First-principles data

r2SCAN+U gives dilithium nickel tetrafluoride (Imma) a Li–F nearest-neighbor distance of 1.88 Å and a Ni–F nearest-neighbor distance of 1.98 Å.
r2SCAN meta-GGA predicts that Hf2Ga2Al intermetallic (Fdd2) has a Ga–Al nearest-neighbor distance of 2.53 Å and a Hf–Ga nearest-neighbor distance of 2.80 Å.
r2SCAN meta-GGA gives Ta2RuAu intermetallic (I4/mmm) a Ta–Au nearest-neighbor distance of 2.84 Å and a Ta–Ru nearest-neighbor distance of 2.84 Å.
r2SCAN+U predicts that BaLa2Co3O9 (P-1) has a Co–O nearest-neighbor distance of 1.81 Å, a La–O nearest-neighbor distance of 2.46 Å and a Ba–O nearest-neighbor distance of 2.69 Å.
r2SCAN meta-GGA predicts that Tm2NpN4 (Pbam) has a Np–N nearest-neighbor distance of 2.03 Å and a Tm–N nearest-neighbor distance of 2.27 Å.
r2SCAN meta-GGA predicts that LiScTiO4 (lithium scandium titanium oxide) (Imma) has a Ti–O nearest-neighbor distance of 1.95 Å, a Li–O nearest-neighbor distance of 1.97 Å and a Sc–O nearest-neighbor distance of 2.09 Å.
r2SCAN+U predicts that ilmenite-type NiMnO3 (R-3) has a Mn–O nearest-neighbor distance of 1.88 Å and a Ni–O nearest-neighbor distance of 1.99 Å.
r2SCAN+rVV10 gives Na4LiPa3Se8 (sodium lithium protactinium selenide) (R-3m) a Pa–Se nearest-neighbor distance of 2.87 Å, a Li–Se nearest-neighbor distance of 2.88 Å and a Na–Se nearest-neighbor distance of 2.98 Å.
r2SCAN meta-GGA gives Ag3Zn3Al2 intermetallic (C2/m) a nearest-neighbour spacing d(Zn–Zn) of 2.58 Å, an Ag–Zn nearest-neighbor distance of 2.67 Å and an Ag–Al nearest-neighbor distance of 2.69 Å.
r2SCAN meta-GGA predicts that LaCuSnS3 (lanthanum copper tin sulfide) (P21/m) has a Cu–S nearest-neighbor distance of 2.35 Å, a La–S nearest-neighbor distance of 2.77 Å and a Sn–S nearest-neighbor distance of 2.87 Å.
r2SCAN meta-GGA gives ZrAgInGa (Pmmm) an Ag–In nearest-neighbor distance of 2.93 Å and a Zr–Ga nearest-neighbor distance of 2.93 Å.
r2SCAN+rVV10 predicts that LaBiS (I4/mmm) has a La–S nearest-neighbor distance of 2.86 Å and a nearest-neighbour spacing d(Bi–Bi) of 3.03 Å.
r2SCAN meta-GGA predicts that RbAu(SeO4)2 (P-1) has a Se–O nearest-neighbor distance of 1.61 Å, an Au–O nearest-neighbor distance of 1.99 Å and a Rb–O nearest-neighbor distance of 2.96 Å.
r2SCAN meta-GGA gives TlVAsO6 (C2) an As–O nearest-neighbor distance of 1.81 Å, a V–O nearest-neighbor distance of 1.87 Å and a Tl–O nearest-neighbor distance of 2.26 Å.
r2SCAN+rVV10 predicts that CsK3Cu2As2 (cesium potassium copper arsenide) (Pm) has a Cu–As nearest-neighbor distance of 2.32 Å, a K–As nearest-neighbor distance of 3.36 Å, a K–Cu nearest-neighbor distance of 3.42 Å and a Cs–K nearest-neighbor distance of 3.49 Å.
r2SCAN meta-GGA predicts that MnPd5Zn4 intermetallic (P4/mmm) has a Pd–Zn nearest-neighbor distance of 2.63 Å and a Mn–Pd nearest-neighbor distance of 2.72 Å.